Pt on Si's site in beta-Si3N4 (P63/m) (charge -3, spin 1/2, about C1 symmetry, nucleus: N with 2 Si at 1.64 to 1.67 Å and 1 Pt at 2.00 Å, 2.0 Å from the atom with the most spin) was studied in r2SCAN on HSE06 geometries, where its ¹⁴N nuclear quadrupole coupling constant equals -1.86 MHz and its site spin magnetisation (Voronoi-cell integration) equals 0.036 electrons.